Simulation summary

| compound | symmetry | case | functional | remark | result |
|---|---|---|---|---|---|
| Y3InS6 | Pnnm | - | DFT (r2SCAN) | - | net spin moment 0.00 μB/atom |
| FeTbB | P4/nmm | - | r²SCAN+DMFT at 600 K with a fixed double counting, paramagnetic, from the conductivity under 0.5 eV | - | plasma energy from the DMFT conductivity integrated up to 0.5 eV 4.17 eV |
| AgAl3As2Te2 | P-4m2 | carriers: electrons | hybrid DFT (HSE06) | - | smallest vertical energy difference, up to 5 eV, between the electron band and the next band near the conduction band edge in HSE06 0.10 eV |
| gamma-dicalcium silicate | - | temperature: 300 | hybrid DFT (HSE06) | - | phonon thermal conductivity in the direction of highest conductivity at room temperature from HSE06 Boltzmann transport calculations 8.24 W/m·K; isotropic average of κl at room temperature in the absence of isotopic disorder (HSE06 Boltzmann transport calculation) 7.00 W/m·K; relative contribution of four-phonon processes to the scattering of heat-carrying modes at room temperature, from the Boltzmann transport equation with HSE06 4.8 %; HSE06 BTE mean free path Λ50 at 50% thermal conductivity accumulation at room temperature 27.8 nm; κ_lat (a axis, 300 K, HSE06 BTE) 4.98 W/m·K; κL along b at room temperature (BTE, HSE06) 7.40 W/m·K |
| InAsS | Pnma | - | DFT-LDA | - | formation energy -0.32 eV per atom |
| NiMnSb2 | P-3m1 | - | DFT (r2SCAN) | - | computed band gap Eg 0.00 eV |
| Zn2Ge2AsP3 | C2 | - | DFT (r2SCAN) | - | formation energy -0.27 eV per atom |
| W3Ti | Fm-3m | - | DFT (r2SCAN) | - | second-highest principal plasma energy divided by the highest 1; flat-surface solar absorptance 36 %; visible light transmittance of a film 200 nm thick 0.00 %; plasmonic quality factor −ε1/ε2 at 555 nm 0.00; R(555 nm) 54 %; difference in %R between polarizations (λ = 555 nm) 0 points |
| HfZr3O8 | P-1 | - | hybrid DFT (HSE06) | - | computed band gap Eg 5.29 eV |
| V4NiCuO12 | C2 | - | r²SCAN+U | - | volumetric mass density 3.67 g/cm^3; signed distance to the hull of all other phases (positive above) 10 meV/atom |
| TlMgNa2 | F-43m | - | r²SCAN, from the optical spectrum | - | conduction-electron plasma energy 4.86 eV |
| Ti2PbO6 | C2/m | - | r²SCAN with independent particles and HSE06's gap, where absorption reaches 1 per μm | by direct transitions alone, 0.48 eV above the indirect gap | threshold energy hν for an absorption coefficient of 1 per micron 2.84 eV |